First-principles data

crystal  case  theory  remark  result
hydroxylated monoclinic ZrO2(-111), with 4.5 bridging OH per nm²  C atom (in C3H9NOZr; bonded to 2 H, N and C) of the adsorbed product of the step (O)2Zr(NEtMe)2* + H2O → (O)2Zr(NEtMe)(OH)* + HNEtMe (earlier: Zr(NEtMe)4 binds at O-H and loses NEtMe as HNEtMe, then the grafted group loses NEtMe as HNEtMe to another O-H), coverage 0.75 per nm²  r2SCAN ΔSCF on r2SCAN+rVV10 geometries  its lab check passed, but had no case like this; the product may have lower forms  C 1s binding energy (referenced to the vacuum level of the adsorbate-free surface, calibrated to one measured line) 290.30 eV
clean Pd(111)  C atom (in C2H5Ga; bonded to 3 H and C) of reacted GaEt3 (split into C2H5Ga (on Pd) and 2 × C2H5 (on Pd)), coverage = 0.95/nm2  PBEsol ΔSCF on r2SCAN+rVV10 geometries  its lab check passed, but had no case like this; other products may be lower; a charge-transfer final state, so the main line may lie higher  C 1s core-level binding energy (CLBE, Fermi-level reference, aligned to one measured peak) 284.60 eV
hydroxylated (010) surface of β-Ga2O3 with OH densities of 5.8 nm⁻² (terminal) and 5.8 nm⁻² (bridging)  C atom (in C4H10AlO; bonded to H, O and 2 C) of the adsorbed product of the step O-H* + AlMe2(OiPr) → O-AlMe(OiPr)* + CH4, coverage = 0.73/nm2  PBEsol ΔSCF on r2SCAN+rVV10 geometries  its lab check passed, but had no case like this; the product may have lower forms  C 1s binding energy (referenced to the vacuum level of the adsorbate-free surface, calibrated to one measured line) 291.36 eV
clean TiN(100)  C atom (in C2H5; bonded to 3 H and C) of the adsorbed product of the step AlEt3 → AlEt2* + Et*, coverage = 0.86/nm2  r2SCAN ΔSCF on r2SCAN+rVV10 geometries  its lab check passed, but had no case like this; the product may have lower forms  C 1s core-level binding energy (CLBE, Fermi-level reference, aligned to one measured peak) 285.05 eV
bare GaAs(110)  C atom (in C6H14N; bonded to 3 H and C; one of 4 alike) of the adsorbed product of the step SiH3(NiPr2) → SiH3* + NiPr2*, coverage 0.74 per nm²  HSE06 ΔSCF on r2SCAN+rVV10 geometries  its lab check passed, but had no case like this; the product may have lower forms  C 1s binding energy (referenced to the vacuum level of the adsorbate-free surface, calibrated to one measured line) 288.95 eV
clean Ta(110)  C atom (in C4O4W; bonded to O and W, and to 3 Ta of the surface; C-O 1.43 Å, C-W 2.15 Å, C-surface Ta 2.21 to 2.45 Å) of the adsorbed product of the step W(CO)5* → W(CO)4* + CO* (earlier: W(CO)6 dissociates at its bond to CO), coverage = 0.81/nm2  PBEsol ΔSCF on r2SCAN+rVV10 geometries  its lab check passed, but had no case like this; the product may have lower forms  C 1s core-level binding energy (CLBE, Fermi-level reference, aligned to one measured peak) 284.38 eV
Ru(0001) slab with an ordered (2×2) overlayer of O adatoms in threefold hcp positions (¼ monolayer)  C atom (in a molecule with no bond to the surface; bonded to 3 H and Si; 3.2 Å above the adsorbate-free surface's top heavy atom; one of 2 alike) of intact adsorbed SiMe3(OMe), coverage = 0.99/nm2  r2SCAN ΔSCF on r2SCAN+rVV10 geometries  its lab check passed, but had no case like this; the hole is probably overscreened in this small cell  C 1s core-level binding energy (CLBE, Fermi-level reference, aligned to one measured peak) 284.50 eV
clean GaN(10-10)  C atom (bonded to O and Mo, and to N of the surface) of intact adsorbed Mo(CO)6, coverage = 1.01/nm2  r2SCAN ΔSCF on r2SCAN+rVV10 geometries  its lab check passed, but had no case like this; less sure, as electrons probably drifted into a level that the hole pulls down  C 1s binding energy (referenced to the vacuum level of the adsorbate-free surface, calibrated to one measured line) 291.73 eV
clean Mo(110)  C atom (bonded to N and 3 C) of intact adsorbed tBuNH2, coverage = 0.89/nm2  r2SCAN ΔSCF on r2SCAN+rVV10 geometries  its lab check passed, but had no case like this  C 1s core-level binding energy (CLBE, Fermi-level reference, aligned to one measured peak) 286.69 eV
bare cubic TaN(100), distorted  C atom (bonded to 3 H and C; one of 4 alike) of intact adsorbed SiH2(NEt2)2, coverage 0.65 per nm²  RPBE ΔSCF on r2SCAN+rVV10 geometries  its lab check passed, but had no case like this; the thin slab distorts; the surface is metastable, as it has a lower form; the slab is probably too thin, so it may be 0.4 eV off; the hole is probably overscreened in this small cell  C 1s core-level binding energy (CLBE, Fermi-level reference, aligned to one measured peak) 286.29 eV
clean monoclinic HfO2(-111) slab  C atom (in C4H10Ga; bonded to 3 H and C; 2.2 Å above the adsorbate-free surface's top heavy atom) of the adsorbed product of the step GaEt3 → GaEt2* + Et*, coverage = 0.76/nm2  r2SCAN ΔSCF on r2SCAN+rVV10 geometries  its lab check passed, but had no case like this; the product may have lower forms  C 1s binding energy (referenced to the vacuum level of the adsorbate-free surface, calibrated to one measured line) 289.68 eV
bare amorphous Al2O3  C atom (in C5H7O2; bonded to 3 H and C; one of 2 alike) of reacted acetylacetone (enol) (split into C5H7O2 (on Al) and H (on O)), coverage 0.90 per nm²  r2SCAN ΔSCF on r2SCAN+rVV10 geometries  one small patch, and a learned potential made the glass; other products may be lower  C 1s binding energy (referenced to the vacuum level of the adsorbate-free surface, calibrated to one measured line) 291.26 eV